{"compound": "InOCl", "space_group": "Pmmn, #59", "method": "r2SCAN", "E_b (hydrogenic donor) [meV]": 153.24, "orbit radius of a donor electron in the hydrogenic model [Å]": 7.5, "static dielectric constant for point-charge screening": 6.6}
{"compound": "Ni5CuSi2", "space_group": "P4/mmm, #123", "method": "PBE", "V/N [Å^3/atom]": 10.9}
{"compound": "Si, doped with 10^17.9 cm⁻³ B, grown at 750 °C", "method": "Our DFT code (r²SCAN)", "remark": "an upper limit", "log10 of the compensating charge concentration in cm⁻³": 12}
{"compound": "Au3InBi", "space_group": "P-3m1", "system": "(0001) surface", "method": "r²SCAN+rVV10", "surface energy [J/m2]": 0.32}
{"compound": "CaPaGe3", "space_group": "Immm, #71", "method": "r2SCAN", "density [g/cm³]": 7.28, "cohesive energy of the solid [eV/atom]": 4.58, "Fermi-level density of states [per eV per atom]": 0.54}
{"compound": "tetragonal LaOCl", "space_group": "P4/nmm, #129", "method": "the study of doping limits (r²SCAN, against HSE06's band edges)", "Fermi-level limit for hole doping, measured upward from the top of the valence band [eV]": 1.10, "depth of the n-type pinning level below the bottom of the conduction band [eV]": -0.49}
{"compound": "CsAs4O6Cl(0001) surface", "space_group": "P6/mmm, #191", "method": "band alignment in G0W0 (on r²SCAN's bands)", "G₀W₀ ionization energy (IE) of the lowest-energy facet [eV]": 8.00, "G0W0 electron affinity [eV]": 2.31}
{"compound": "Cs4PdPtC4", "space_group": "P-3m1, #164", "method": "r²SCAN+rVV10", "V/N [Å^3/atom]": 28.5}
{"compound": "AuPbSn", "space_group": "P6_3mc, #186", "method": "r²SCAN+rVV10", "V/N [Å^3/atom]": 25.9}
{"compound": "L10 AgAu", "space_group": "P4/mmm", "system": "(001) surface", "method": "r2SCAN", "surface energy [J/m2]": 1.06}
{"compound": "ilmenite-type NaBiO3", "method": "r²SCAN+rVV10", "density [g/cm³]": 6.61, "cohesive energy of the solid [eV/atom]": 3.77, "observed": "density 6.5 g/cm³ (given as relative density)"}
{"compound": "AgPo2I", "space_group": "P2_1/c, #14", "method": "r²SCAN+rVV10", "magnetization M [μ_B/atom]": 0.00}
{"compound": "CsSiBr3", "space_group": "P2_1/m, #11", "method": "a fit to the RPA's screening (on r²SCAN's bands)", "range-separation parameter [Å⁻¹]": 1.17}
{"compound": "MoSe2: monolayer MoSe2 with 3 H added and 2 Se removed, structure 81dd48", "method": "r2SCAN", "total energy change from the initial state [eV]": -0.20}
{"compound": "Tb2ThNi2", "space_group": "C2/m, #12", "system": "hydrogen at an interstitial site (H_i)", "method": "BEEF-vdW", "remark": "4f moments left out", "binding energy for single-H insertion [eV]": 0.87, "lattice volume expansion due to a single hydrogen interstitial [Å3]": 4.2, "change in total magnetic moment of the cell on adding one H atom [μ_B]": 0.00}
{"compound": "Ca3AcCu3Si3", "space_group": "P2_1/m, #11", "method": "r2SCAN", "heat of formation [eV/atom]": -0.46}
{"compound": "NaAs4O6Cl(112) surface", "space_group": "Cm, #8", "method": "band alignment in G0W0 (on r²SCAN's bands)", "IP (G0W0) [eV]": 7.55, "G0W0 electron affinity of the most stable surface [eV]": 1.93}
{"compound": "silicon–germanium with 5% germanium content, grown at 700 °C and doped with indium to 10^16.1 atoms/cm³", "method": "VASP (PBEsol)", "remark": "in holes, at the solubility limit", "log10 of the doping limit per cubic centimeter": 16.31}
{"compound": "ThIr2Si2", "space_group": "I4/mmm", "method": "PBEsol", "heat of formation [eV/atom]": -1.09}
{"compound": "AcGaGe(10-12) surface", "space_group": "P6_3/mmc, #194", "method": "r2SCAN", "surface energy [J/m2]": 0.68}
{"compound": "IrSeI", "space_group": "F-43m, #216", "method": "HSE06+D3", "calculated minimum direct band gap [eV]": 2.06, "density [g/cm³]": 8.66, "E_compound − E_competing phases [meV/atom]": 70}
{"compound": "ScTe2", "space_group": "P-3m1, #164", "method": "r²SCAN+D4", "magnetization M [μ_B/atom]": 0.00}
{"compound": "charge-neutral OV in 3C-SiC with one carbon atom each in the side and back positions at an applied strain of (+2, +2, −2)%", "method": "r²SCAN with broken-symmetry determinants", "energy of the S = 0 state relative to the S = 1 state [eV]": 0.064}
{"compound": "ε-MoO3(001) surface", "method": "HSE06, with the vacuum from r²SCAN+rVV10", "HSE06-calculated ionization energy (IE) [eV]": 9.61, "depth of the HSE06 conduction band minimum below the vacuum level [eV]": 6.33, "observed": "MoO3 (Pnma): ionisation energy 9.5 eV, electron affinity 6.4 eV"}